Calculated properties

SevenNet-l3i5 (machine-learned potential) run on YbMgGe [Pnma, #62] finished: formation energy from the elements = -0.6 eV atom⁻¹
B3LYP run on Cd₅ZnTe₆ [R3, #146] finished: calculated largest energy gap near the Fermi level = 1.868 eV, calculated energy separation between the highest filled and lowest empty states = 1.868 eV
HSE06 hybrid DFT run on Ba₅In₂Sn [Fmmm, #69], neutral In-on-Sn antisite (InSn), supercell size: 32 atoms finished: density of states within about 0.4 eV of the Fermi energy = 0.860 states/eV per atom
HSE06 hybrid DFT run on RuIr2Co [I4/mmm], (100) surface, 5.6 Å film finished: DOS spin polarization near E_F = -17.22 %, largest atomic spin magnetic moment = 2.355 μB
TPSS run on GaPSe3Te [P1], Si substituting for Ga, 1 in 6 (remark: doubtful: it includes the strain energy of another functional's geometry) finished: substitutional energy = 1.3 eV
GGA-PBEsol run on Fe11Si5 [Pm-3m], Mn substituting for Fe (next to 3 Fe and 5 Si), 1 in 22 finished: substitutional energy = 0.1 eV
SOGGA run on Zn₃Ru₂OsF₁₈ [P3, #143] (remark: doubtful: the cell isn't fully relaxed) finished: calculated band gap = 0.0 eV
r2SCAN+rVV10 run on MgVO3 [Cmcm], Cd substituting for V, 1 in 8 (remark: doubtful: it includes the strain energy of another functional's geometry) finished: substitutional energy = 5.0 eV
WC run on TaVAl₆ [P4/mmm, #123] finished: density of states within about 0.4 eV of the Fermi energy = 0.242 states/eV per atom
BEEF-vdW run on YAlO₃ [Pnma, #62], Se replacing Al (SeAl), on 1 of 8 sublattice sites (remark: doubtful: it includes the strain energy of another functional's geometry) finished: substitutional energy = 10.0 eV
r2SCAN meta-GGA run on Y₃Pd₂Al(110) surface [P4/mmm, #123], 7.3 Å slab finished: calculated band gap = 0.0 eV
DD-r2SCANH run on Sn₆SiO₈ [F-43m, #216], Bi replacing Sn (BiSn), with 16.7% bismuth (remark: doubtful) finished: calculated largest energy gap near the Fermi level = 1.031 eV
r2SCAN meta-GGA run on YLuGe₂O₇ [C2, #5] (remark: doubtful: two programs disagree under PBEsol) finished: directionally averaged hole effective mass (harmonic mean) = 2.264 m₀
r2SCAN meta-GGA run on AlB₃N₄ [P-43m, #215], neutral N self-interstitial (Nᵢ), supercell size: 32 atoms finished: net spin magnetic moment per cell = 1 μB, largest atomic spin magnetic moment = 0.361 μB
GGA-PBEsol run on In₂Al₄P₅Sb [P3m1, #156], neutral Cu at an interstitial site (Cuᵢ), supercell size: 36 atoms finished: largest atomic spin magnetic moment = 0.074 μB
rVV10 run on W2S3Te [C2/m], sheet, 2 layers finished: EA = 3.5 eV
PET-OMat-S (machine-learned potential) run on Fe₂Ni(001) surface [Cmcm, #63], 5.1 Å slab finished: surface energy σ = 2.4 J/m^2
MACE-MPA-0 (machine-learned potential) run on Cr2B [I4/mcm], (101) surface, 6.5 Å film finished: surface energy σ = 3.2 J/m^2
DFT-LDA run on As2Se5 [Fdd2], I substituting for Se (next to 1 As and 1 Se), 1 in 20 (remark: doubtful) finished: net spin magnetic moment per cell = 0.500 μB, largest atomic spin magnetic moment = 0.223 μB
GGA-PBEsol run on KLaTa2O6 [Fm-3m], Ca substituting for K, 1 in 4 finished: substitutional energy = -0.1 eV
r2SCAN meta-GGA run on Sc₂Ni₂BiSb [R3m, #160] finished: formation energy from the elements = -0.9 eV atom⁻¹
HSE06 hybrid DFT run on GeSi₃C₃Sn [C2, #5], P replacing C (PC) (site 4 of 4), on 1 of 12 sublattice sites finished: calculated largest energy gap near the Fermi level = 0.822 eV, calculated energy separation between the highest filled and lowest empty states = 0.000 eV
GGA-PBEsol run on Zr₂C [P-3m1, #164], Ti replacing Zr (TiZr), with 12.5% titanium finished: density of states within about 0.4 eV of the Fermi energy = 0.842 states/eV per atom
r2SCAN meta-GGA run on PtSeTe [P2₁/m, #11], neutral Pt-on-Te antisite (PtTe), 24-site supercell, all Δμ = 0 relative to the elemental phases (remark: doubtful: it includes the strain energy of another functional's geometry) finished: E_form = 0.6 eV
HISS+SOC run on TaW₂Mo(110) surface [F-43m, #216], 11.2 Å slab finished: calculated band gap = 0.0 eV
PET-OMat-S (machine-learned potential) run on TaNb5Te8 [Pm] finished: formation energy from the elements = -0.5 eV atom⁻¹
r2SCAN meta-GGA run on Mg₁₄NiSn [Amm2, #38], neutral vacancy on the Mg sublattice (VMg) (site 2 of 7), supercell size: 32 atoms finished: mean radial shift ⟨Δr⟩ of the defect's first neighbours (negative if inward) = -0.027 Å, maximum host-atom displacement Δr_max = 0.102 Å
r2SCAN meta-GGA run on Ga₁₉Pb₂N₉P₁₂ [P1, #1], dopants far apart (remark: doubtful: the cells may differ in a second way, such as a distortion that only some of them made, so their differences needn't come from the stated change) finished: pair interaction energy (negative = attractive) = -0.301 eV
GGA-PBEsol run on TaNiP [Pnma, #62], neutral B at an interstitial site (Bᵢ), supercell size: 24 atoms finished: density of states within about 0.4 eV of the Fermi energy = 0.384 states/eV per atom
GGA-PBEsol run on RhCu [I4₁/amd, #141], neutral Cu-on-Rh antisite (CuRh), in the copper-rich limit, using a cell of 32 atoms finished: E_form = 0.1 eV
SG4 run on ZrSeTe [Cm], As substituting for Te (site 1 of 4), 1 in 12 finished: density of states within about 0.4 eV of the Fermi energy = 0.227 states/eV per atom
GAM run on IrGe₂ [Fm-3m, #225], Sb replacing Ge (SbGe), on 1 of 16 sublattice sites finished: density of states within about 0.4 eV of the Fermi energy = 0.413 states/eV per atom